formula & symmetry & case & method & remark & IP [eV] & experiment \\
\hline
ZnSiN2 (zinc silicon nitride) & P3m1, trigonal & (11-20) slab, 7.7 Å thick & DFT (LDA) & - & 5.56 & - \\
rock salt holmium nitride & - & (001) slab, 4.8 Å thick & DFT-PBEsol & - & 2.55 & - \\
rhombohedral LaAlO3 & R-3c & (11-20) surface, 8.0 Å film & DFT-r2SCAN & - & 6.36 & - \\
NaMgF3 & Pnma & (001) surface, 5.4 Å film & DFT-r2SCAN & - & 8.17 & - \\
WSeTe & P6_3mc, hexagonal & two-dimensional (2D) nanosheet, 3-layer & DFT (LDA) & doubtful & 5.55 & - \\
BeCd4Se2Te3 & Cm, monoclinic & (010) slab, 8.7 Å thick & DFT-r2SCAN & - & 5.78 & - \\
Pb2SSe & P4/mmm, tetragonal & (110) slab, 12.0 Å thick & DFT-PBEsol & - & 4.42 & - \\
TiO2 (titanium dioxide) & Pnma, orthorhombic & (010) slab, 3.7 Å thick & revPBE & - & 7.55 & TiO2 (phase not stated): ionisation energy 7.3 eV \\
MgCdS2 & R3m, rhombohedral & (11-20) slab, 6.1 Å thick & vdW-DF & - & 5.90 & - \\
MoSSe & - & two-dimensional (2D) nanosheet & revPBE & doubtful & 5.87 & - \\
Sc4AlGaN6 & C2/m, monoclinic & (010) slab, 9.2 Å thick & vdW-DF-cx & - & 3.22 & - \\
alpha-cristobalite silica & - & (001) slab, 8.6 Å thick & DFT (LDA) & - & 8.20 & SiO2 (amorphous): ionisation energy 9.4 eV \\